## reaction Al(N(CH3)2)(iPr-amd)* → Al(iPr-amd)* + N(CH3)2* on Al/Cu-terminated θ-CuAl2(101), iPr-amd: N,N'-diisopropylacetamidinate
rev-vdW-DF2 results
Al-N distance in the transition state (breaking bond): 3.19 Å
magnitude of the transition state's imaginary frequency (rigid slab): 155 cm-1
net Bader charge on the adsorbate in the transition state: 0.15 e
zero-point correction to the forward barrier: -0.05 eV

## zinc blende Al0.67Sc0.33N with Mg on 4.17% of the cation sites and Si on 4.17% of the cation sites, stress-free, one quasi-random Al28Sc16Si2Mg2N48 cell
r2SCAN+rVV10 results
volume per cation site: 23.30 Å³

## amorphous In-Ga-O with In:Ga = 1:1, O atom (bonded to 3 In and 1 Ga; to 2 In and 1 Ga without the defect; 3.29 Å from the defect) at interstitial H (charge +1; as a hydroxyl; nearest metals Ga at 2.3 Å, Ga at 2.5 Å, In at 2.7 Å, In at 2.8 Å and Ga at 3.3 Å)
HSE06 on r2SCAN geometries results
remark: such values missed their lab check; a learned potential made the glass; includes a lasting rearrangement of the glass
quadrupole coupling C_Q of ¹⁷O: 2.26 MHz

## bare Pd(111), C atom (bonded to H and 2 C, and to Pd of the surface; one of 5 alike) of intact adsorbed aniline, coverage 0.95 per nm²
r2SCAN ΔSCF on r2SCAN+rVV10 geometries results
remark: not checked against measurements
core-level C 1s binding-energy shift (relative to C bonded to H and 2 C in gaseous aniline, a mean over 5 such atoms, after adding the adsorbate-free surface's work function): -0.33 eV
initial-state part of the C 1s shift (relative to C bonded to H and 2 C in gaseous aniline, a mean over 5 such atoms, after adding the adsorbate-free surface's work function): 2.49 eV
final-state (screening) part of the C 1s shift (relative to C bonded to H and 2 C in gaseous aniline, a mean over 5 such atoms, after adding the adsorbate-free surface's work function): -2.82 eV

## wurtzite GaN (space group P63mc), Ge on Ga's site next to interstitial N, net spin 1 μB at charge +1 and 0 μB at charge 0
HISS results
remark: such values missed their lab check
vertical emission energy if radiative (electron capture at charge +1): 1.11 eV
vertical photoionization energy (electron release from charge 0): 2.70 eV
vertical emission energy if radiative (hole capture at charge 0): 1.36 eV
vertical photoionization energy (hole release from charge +1): 2.95 eV

## HfO2/SiO2 on a (001)-oriented silicon substrate, Hf atom (bonded to 6 O at 2.06 to 2.30 Å and 1 Hf at 3.82 Å; 2.0 Å from the defect's centre; 2.2 Å into the amorphous HfO2 from the SiO2/HfO2 interface nearest the channel's upper face) at an O vacancy (charge 0; 1.1 Å into the amorphous HfO2 from the SiO2/HfO2 interface nearest the channel's upper face) in a stack
PBEsol ΔSCF on HSE06 geometries results
remark: atoms' shifts narrowly missed their lab check; one small model of the interface; a final state kept from drawing electrons into an empty level; the frozen core made Hf's shifts 21% too large in test molecules
core-level Hf 4f binding-energy shift (relative to the mean line inside the amorphous HfO2 without the defect): -0.58 eV
initial-state part of the Hf 4f shift (relative to the mean line inside the amorphous HfO2 without the defect): -0.22 eV
final-state (screening) part of the Hf 4f shift (relative to the mean line inside the amorphous HfO2 without the defect): -0.36 eV

## beta-Ga2O3 (space group C2/m), S on O's site next to a vacancy of Ga, on the Ga site with 4 O neighbours at a mean 1.84 Å and the O site with 3 Ga neighbours at a mean 1.91 Å, net spin 1 μB at charge -2 and 0 μB at charge -3
DFT-HSE06 results
remark: one charge is never the lowest (negative U)
mass-weighted displacement ΔQ between the charge states (-2/-3): 2.55 amu^½ Å
largest displacement of an atom between the charge states (-2/-3): 0.23 Å

## cubic BAs (space group F-43m), C on As's site, charge -1, Td symmetry, local vibrational mode: the 2nd highest of 4, mostly of atoms other than the defect's C, 3-fold degenerate, in a phonon gap
DFT-r2SCAN results
remark: its lab check passed, but had no case like this
harmonic wavenumber: 583 cm-1
harmonic wavenumber (64-site cell, one k-point): 581 cm-1

## monolayer TiOCl2 in the NbOI2 structure, relaxed from a polar initial structure
r2SCAN+rVV10 results
remark: not checked against measurements; another form is lower than the polar one
thickness between its outer atomic planes: 3.36 Å
in-plane 2D polarization: 214 pC/m
effective charge of a metal atom over its polar displacement: 9.2 e

## Mg3CdTe4 (space group P-43m), phosphorus in an interstitial position (P_i), chemically ordered alloy
r2SCAN+rVV10 results
remark: a lower state may be missing
unpaired electrons (charge +1): 0.0
unpaired electrons (charge 0): 1
unpaired electrons (charge -1): 0.0

## fluorinated (001)-oriented m-HfO2 slab with 7.6 bridge-bonded F atoms per nm², O atom (bonded to C, and to Hf of the surface) of intact adsorbed HCOOH, surface coverage 0.95 nm⁻²
r2SCAN on r2SCAN+rVV10 geometries results
remark: one of several forms of this termination; the surface is metastable, as it has a lower form
Bader charge of O (ground state): -1.23 e
Bader charge of O (with the core hole, counting its charge): -0.70 e
adsorbate's gain of Bader electrons with the core hole (which overstates the charge transfer): 0.16

## WC (space group P-6m2), Ga migration by the vacancy mechanism, on C's site, paired with a vacancy of C
RPBE on r2SCAN geometries results
remark: not checked against measurements; activation energies built on it missed their lab check
migration barrier (within the (001) plane): 3.14 eV
upper bound on the migration barrier (in all three dimensions): 5.58 eV
top of the highest hop in which the guest moves (above the lowest guest-vacancy pair): 1.96 eV

## zinc-blende GaAs (space group F-43m), Si on Ga's site next to a vacancy of Ga, charge 0, Cs symmetry, local vibrational mode: the highest of 3
DFT-r2SCAN results
remark: the ground state's spin is unsure
isotope shift of the harmonic wavenumber (³⁰Si in place of ²⁸Si at the defect's Si): -10.4 cm-1

## β-silicon nitride (space group P63/m), vanadium on the silicon site, charge -1, spin 1, about Cs symmetry, nucleus: Si with 4 N at 1.67 to 1.75 Å, 3.07 Å from the atom with the most spin, mean of 2 alike
r2SCAN on HSE06 geometries results
net spin on the atom (in its Voronoi cell): 0.010 electrons

## MgZn7Se8 (space group F-43m), Sr on Zn's site, an ordered alloy, on the 4b site with 4 Se neighbours at a mean 2.47 Å, in the growth that favours it most, with chemical potentials relative to the elements of -4.68 eV for Sr and -1.67 eV for Zn
r2SCAN with HSE06 band edges results
remark: not converged with the cell's size; not checked against measurements
formation energy with Fermi level at valence band top (charge +2): 1.91 eV
formation energy with Fermi level at valence band top (charge 0): 1.59 eV
formation energy with Fermi level in mid gap: 1.59 eV

## Ni2Al3 (space group P-3m1), cobalt diffusing by the vacancy mechanism, substitutional on the Ni site, paired with V_Ni
PBEsol on r2SCAN geometries results
remark: not checked against measurements; activation energies built on it missed their lab check
migration barrier (within the (001) plane): 2.79 eV
upper bound on the migration barrier (in all three dimensions): 2.80 eV
top of the highest hop in which the guest moves (above the lowest guest-vacancy pair): 2.79 eV